Calculations on GeSiN₂O [Cm, no. 8] (-3.6% equibiaxial strain in (001), other strain components zero) with PBE0 yield a theoretical smallest direct gap of 7.170 eV.
With r²SCAN, we obtain for Tl₂SnCl₆ [Fm3̄m, no. 225] ((110)-plane biaxial strain: +1.6%) a theoretical smallest direct gap of 2.951 eV.
With HSE06@PBE, we obtain for ordered SnS₁.₅Se₀.₅ [P3m1, no. 156] (applied [112̄0]–[11̄00] shear of +2.25%) a theoretical smallest direct gap of 1.739 eV.
With GW (G0W0@PBE), we obtain for Mg₂ZnO₃ [P3̄m1, no. 164] ((0001)-plane biaxial strain: +0.75%) a theoretical smallest direct gap of 5.064 eV.
Calculations on 3R-MoSSe (uniaxial ε_[112̄0] = +2%, ε⊥ = 0) with rev-vdW-DF2 yield a theoretical smallest direct gap of 1.491 eV.
With HSE06@PBE, we obtain for La₂YLuO₆ [P3m1, no. 156] (uniaxial ε_[0001] = +1%, ε⊥ = 0) a theoretical smallest direct gap of 6.037 eV.
With r²SCAN, we obtain for CuScHfTiO₆ [R3, no. 146] a theoretical smallest direct gap of 1.414 eV.
Calculations on marcasite FeS₂ [Pnnm, no. 58] (under uniaxial strain of +1.6% in the [001] direction) with LDA yield a theoretical smallest direct gap of 1.273 eV.
Calculations on Ge3Si7 [Imm2] with HSE06@PBE yield a theoretical smallest direct gap of 1.461 eV.
Calculations on W4S7Se [Pm] with PBE+D3(BJ) yield a theoretical smallest direct gap of 1.359 eV.
Calculations on YScSi₂O₇ [C2, no. 5] (under uniaxial strain of +1% in the [100] direction) with PBEsol yield a theoretical smallest direct gap of 4.874 eV.
Calculations on LaYIn₂O₆ [P3m1, no. 156] with HSE06 yield a theoretical smallest direct gap of 2.935 eV.